| compound | symmetry | system | functional | remark | shortest V nearest-neighbour distance [angstrom] | longest center-to-vertex distance in the V coordination polyhedron [angstrom] |
|---|---|---|---|---|---|---|
| VAg5 | P2/m | - | r2SCAN | - | 2.871 | 2.909 |
| VTe | #63 | -2% isotropic strain within the (001) plane | PBEsol | doubtful | 2.754 | 2.846 |